{"formula": "gas-phase reaction SiH3(NEt2) → SiH2 + HNEt2", "xc": "transition-state theory on r2SCAN-D4//PBE0-D3(BJ)", "remark": "not checked against measurements; the saddle lies below the separated products", "decadic logarithm of k∞ in s⁻¹ at a temperature of 200 °C": -15.0, "decadic logarithm of k∞ in s⁻¹ at a temperature of 300 °C": -10.1, "decadic logarithm of k∞ in s⁻¹ at a temperature of 400 °C": -6.5}
{"formula": "4H-carborundum", "case": "O interstitial defect next to B substituting for C, 4H polytype, charge +2, spin 1/2, on the quasi-cubic site of C, about Cs symmetry, nucleus: C with 4 Si at 1.86 to 1.91 Å, 3.13 Å from the atom with the most spin, mean of 2 alike", "xc": "DD-PBE0 on HSE06 geometries", "A_iso(¹³C) [MHz]": 4.66, "axial component b of the carbon-13 hyperfine tensor (A∥ = a + 2b) [MHz]": 4.05, "∫(ρ↑ − ρ↓) dV over the atom's Voronoi cell [electrons]": 0.035}
{"formula": "acid ionization reaction C4H5O5⁻(aq) ⇌ H⁺(aq) + C4H4O5²⁻(aq)", "case": "ligand, in any protonation state: L-malate", "xc": "PBE0-D3(BJ)/SMD//B3LYP-D4 with no outer waters and a literature proton hydration energy", "remark": "the same calculation in ωB97M-V/SMD missed its lab check; the method's mean absolute error on like measurements is 3.8 log units", "pKa (25 °C)": 12.5}
{"formula": "sapphire (aluminium oxide)", "case": "Mg substituting for Al next to F substituting for O, in the q = 0 charge state", "xc": "r2SCAN meta-GGA", "remark": "such values missed their lab check", "initial-state O 1s core-level binding-energy shift relative to the perfect crystal (single atom 3.0 Å from the defect center, lower value of the 2 inequivalent sites at that distance) [eV]": -0.53, "initial-state chemical shift of the oxygen 1s binding energy, referenced to the perfect lattice, for the atom with the higher value of 2 distinct kinds lying 3.0 Å from the centre of the defect [eV]": 0.16, "initial-state O 1s core-level shift ΔEB with respect to the perfect crystal for the atom at 3.3 Å from the defect centre [eV]": 0.27, "initial-state O 1s core-level shift ΔEB with respect to the perfect crystal for the atom at 3.4 Å from the defect centre [eV]": 0.22}
{"formula": "TiN(111) with a complete O monolayer at the would-be N positions and 1/3 ML of H bound to O", "case": "surface O atom (bonded to 3 Ti, and to Al of the adsorbate; 0.1 Å above the adsorbate-free surface's top heavy atom) beside intact adsorbed AlCl3, θ = 1.08 nm⁻²", "xc": "PBEsol ΔSCF on r2SCAN+rVV10 geometries", "remark": "its lab check passed, but had no case like this; an idealized termination", "binding energy Eb of the oxygen 1s level with respect to the Fermi energy after calibration to one experimental line [eV]": 531.35}
{"formula": "conversion of the ring substituent C(C)(CH) to C(C)2 in adsorbed cyclo[C(C(C)(CH))CHCHC(CH2)CHCH] by O*, with formation of OH*, on Ru(0001)", "xc": "harmonic transition-state theory on RPBE//rev-vdW-DF2", "log10 of the forward reaction rate per site in s⁻¹ at unit coverages and 200 °C": -2.0, "log10 of the forward reaction rate per site in s⁻¹ at unit coverages and 300 °C": 0.7, "log10 of the forward reaction rate per site in s⁻¹ at unit coverages and 400 °C": 2.6, "log10 kb (s⁻¹ per site, unit coverages) at 300 °C": 5.3}
{"formula": "CNH2* → CNH* + H* on Cu(111)", "xc": "RPBE//rev-vdW-DF2", "remark": "not checked against measurements", "reaction energy E_rxn, non-interacting separate adsorbates [eV]": 0.10}
{"formula": "hydroxylated monoclinic HfO2(-111), with 2.3 terminal OH and 2.3 bridging OH per nm²", "case": "band of the umbrella of CH3 bonded to O (3 modes per cell) at the reacting site after the step O-H* + Hf(OMe)4 → O-Hf(OMe)3* + MeOH, 1.3 nm² cell", "xc": "r2SCAN+rVV10", "remark": "not checked against measurements; the product may have lower forms", "surface-normal component of the infrared intensity per cell [km/mol]": 2.5}
{"formula": "gaseous SiH3(vinyl)", "case": "name: vinylsilane", "xc": "ωB97X-D3(BJ)", "Hirshfeld charge q(Si) [e]": 0.31, "net Hirshfeld charge on each monatomic H ligand of the central Si [e]": -0.07, "Hirshfeld charge of the vinyl ligand [e]": -0.10}
{"formula": "RuCl2Br + Cl⁺ + 2e⁻ channel in the electron ionization of gas-phase RuCl3Br", "xc": "r2SCAN-D4//ωB97X-D3(BJ)", "remark": "not checked against measurements; a ground state's spin is unsure", "thermochemical reaction threshold ΔE(0 K) [eV]": 15.64}
{"formula": "SiH adsorbed on the Rh(111) surface", "xc": "rev-vdW-DF2", "remark": "this method missed its lab check", "formation energy (reference species: SiH4(g), H2(g)) [eV]": -1.85}
{"formula": "lone tin atom on a free-standing one-layer 1T-HfS2 membrane with two S vacancies, one in each face and as near each other as possible", "xc": "HSE06+rVV10 on r2SCAN+rVV10 geometries", "remark": "not checked against measurements; may not be converged; assumes that the spin changes freely; leaving the opening costs more", "penetration barrier through the sheet from the landing site [eV]": 0.75}
{"formula": "SiO2 in a low-density amorphous state", "case": "reaction Si-O + HF → Si-F + H-O of one molecule with one Si-O bond, for one representative 1.62 Å Si–O bond, attacked Si coordinated by 4 O, leaving O by 2 Si, Si–O–Si angle 125°", "xc": "PBE0-D3(BJ) on r2SCAN+rVV10 geometries", "remark": "the glass is a bond-switching model; the attacked bond doesn't fully break", "calculated Γ-point band gap of the cell at the transition state [eV]": 8.12, "calculated zone-center band gap of the reacted supercell [eV]": 7.66}
{"formula": "uncovered TiN(100) compared with amorphous SiO2 having an OH density of 4.1 nm⁻²", "case": "initial uptake of tricarbonyl(trimethylenemethane)ruthenium after the inhibitor pivalic acid (100 Pa; a full layer wherever it stays), P_prec = 10 Pa", "xc": "transition-state theory on optB88-vdW//r2SCAN+rVV10 (no better than guessing on published processes)", "remark": "r2SCAN+rVV10 missed its lab check on sticking probabilities; first steps on ideal surfaces, not a film's selectivity; one patch of a glass that a learned potential made; the reference surface relaxed to a lower form; the slab has a lower form; this approach missed its lab check on selectivity; uptake on SiO2 may be too high; uptake on TiN(100) may be too low", "lg of the uptake rate on TiN(100) relative to that on SiO2, at 150 °C": -66.5, "lg of the uptake rate on TiN(100) relative to that on SiO2, at 250 °C": -41.5}
{"formula": "gaseous PtCl3⁻", "case": "singlet, anion of: platinum trichloride", "xc": "ωB97X-D3(BJ)", "harmonic vibrational frequency of mode 1 of 6 (ascending order) [cm-1]": 96, "harmonic vibrational frequency of mode 2 of 6 (ascending order) [cm-1]": 119, "harmonic vibrational frequency of mode 3 of 6 (ascending order) [cm-1]": 123, "harmonic vibrational frequency of mode 4 of 6 (ascending order) [cm-1]": 340, "harmonic vibrational frequency of mode 5 of 6 (ascending order) [cm-1]": 344, "harmonic vibrational frequency of mode 6 of 6 (ascending order) [cm-1]": 392}
{"formula": "reaction [Ru(NH3)2(H2O)4]²⁺ ⇌ [Ru(NH3)2(OH)(H2O)3]⁺ + H⁺ in aqueous solution", "xc": "LC-ωPBE-D3(BJ)/SMD//B3LYP-D4 with no outer waters and a literature proton hydration energy", "remark": "the same calculation in ωB97M-V/SMD missed its lab check; the method's mean absolute error on like measurements is 4.1 log units", "pKa (25 °C)": 13.5}
{"formula": "amorphous In-Ga-Zn oxide (In:Ga:Zn = 1:1:4)", "case": "O atom (bonded to 3 Ga at 1.82 to 1.87 Å), defect-free, quenched sample 2", "xc": "r2SCAN with semicore states", "remark": "such values missed their lab check; a learned potential made the glass", "¹⁷O quadrupole coupling constant (C_Q) [MHz]": 5.40}
{"formula": "Ru2Si", "sg": "Pnma", "case": "V_RuV_Si", "xc": "RPBE + transition-state theory with r2SCAN vibrations", "remark": "the same calculation in r2SCAN missed its lab check on diffusion in compounds; its lowest form is 2 × Ru vacancy plus Ru on Si's site; a lower path may exist", "log10 Dd ∥ c (defect diffusivity in cm²/s, T = 300 °C)": -17.7}
{"formula": "bare Si(100), with buckled dimers (p(2×2))", "case": "surface Si atom (bonded to 3 Si, and to O of the adsorbate; 0.5 Å below the adsorbate-free surface's top heavy atom) beside intact adsorbed iPrOH, coverage 0.85 per nm²", "xc": "r2SCAN on r2SCAN+rVV10 geometries", "net Bader charge of the silicon atom in the ground state [e]": 0.30, "Q_Bader of Si (final state, incl. core-hole charge) [e]": -0.53}
{"formula": "a CuInP2S6-type monolayer of CuInP2S6", "case": "in a form with no polar shift, on the polar form's lattice", "xc": "GGA-PBEsol", "remark": "not checked against measurements", "total energy referenced to the polar configuration [meV per 10-atom cell]": 227.60}
{"formula": "hydrogenated amorphous silicon carbide (a-SiC:H, 42 at.% H, Si40C44H60 cell)", "case": "reaction Si-C + NH3 → Si-NH2 + H-C of one molecule with one Si-C bond, minimum over the sampled bonds of this type", "xc": "r2SCAN on r2SCAN+rVV10 geometries", "remark": "the same calculation in r2SCAN+rVV10 missed its lab check on reaction energies; the glass is a bond-switching model", "product-state energy with the free molecule plus empty glass as the zero of energy (negative = more stable) [eV]": -0.91}
{"formula": "tetragonal P42/nmc Hf0.5Zr0.5O2 with Er substituting 6.25% of the cation sites and charge-compensating vacancies on 1.56% of the O sites", "case": "σ = 0, single SQS configuration, Hf15Zr15Er2O63", "xc": "HSE06 on r2SCAN+rVV10 geometries", "remark": "not checked against measurements; 4f levels left out", "calculated band gap Eg (counting any defect levels) [eV]": 5.8}
{"formula": "the reaction Ir(acac)(CO)2(g) + [Al(N(CH3)2)3]2(g) → IrAl(s) + Al(N(CH3)2)2(acac)(g) + 2 HN(CH3)2(g) + 2 CH3NCH2(g) + 2 CO(g)", "case": "acac: acetylacetonate", "xc": "rev-vdW-DF2", "remark": "this method missed its lab check, putting depositions too far uphill", "reaction energy (electronic) [eV]": 2.66, "ΔrG at 200 °C, pi = 1 bar for every gas [eV]": -1.63, "ΔrG at 300 °C, pi = 1 bar for every gas [eV]": -2.45, "ΔrG at 400 °C, pi = 1 bar for every gas [eV]": -3.26}
{"formula": "the gas-phase ion-pair formation e⁻ + Te(iPr)F → Te(iPr)⁺ + F⁻ + e⁻", "xc": "CCSD(T)//ωB97X-D3(BJ)", "remark": "not checked against measurements", "thermochemical reaction threshold ΔE(0 K) [eV]": 8.36}